Simulation summary

Task: estimate the ωB97M-V//ωB97X-D3(BJ) result for the gas-phase formation of Rh(C₂H₅)(acac)I(CO) from Rh(acac)(CO) and CH₃CH₂I via oxidative addition (acac: acetylacetonate).
Answer: Eckart transmission coefficient for the highest-energy transition state at 100 °C 1, Eckart transmission coefficient for the highest-energy transition state at 200 °C 1, Eckart transmission coefficient for the highest-energy transition state at 300 °C 1 and Eckart transmission coefficient for the highest-energy transition state at 400 °C 1

Q: What does ωB97M-V//ωB97X-D3(BJ) give for the gas-phase reaction HfCpCl3 + SiH(NH2)3 → HfHCl3 + Si(NH2)3(cyclo[CHCHCHCHCH]) (second reactant: a molecular model of a hydride on nitride; surface modeled: silicon nitride) (remark: another of the model's groups binds in the highest saddle, which may lie too low)?
A: The Eckart transmission coefficient for the highest-energy transition state at 100 °C is 1, the Eckart transmission coefficient for the highest-energy transition state at 200 °C is 1, the Eckart transmission coefficient for the highest-energy transition state at 300 °C is 1 and the Eckart transmission coefficient for the highest-energy transition state at 400 °C is 1.

Q: What does ωB97M-V//ωB97X-D3(BJ) give for the gas-phase reaction MoO2Br2 + SiH(OSiH3)3 → MoO2(Si(OSiH3)3)Br + HBr (second reactant: a molecular model of a hydride; surface modeled: silica) (remark: another of the model's groups binds in the highest saddle, which may lie too low)?
A: The Eckart transmission coefficient for the highest-energy transition state at 100 °C is 1.1, the Eckart transmission coefficient for the highest-energy transition state at 200 °C is 1, the Eckart transmission coefficient for the highest-energy transition state at 300 °C is 1 and the Eckart transmission coefficient for the highest-energy transition state at 400 °C is 1.

Q: What does ωB97M-V//ωB97X-D3(BJ) give for the gas-phase abstraction Si(OCH3)4 + H → Si(OCH2)(OCH3)3 + H2?
A: The Eckart transmission coefficient for the highest-energy transition state at 100 °C is 3.9, the Eckart transmission coefficient for the highest-energy transition state at 200 °C is 2.3, the Eckart transmission coefficient for the highest-energy transition state at 300 °C is 1.8 and the Eckart transmission coefficient for the highest-energy transition state at 400 °C is 1.5.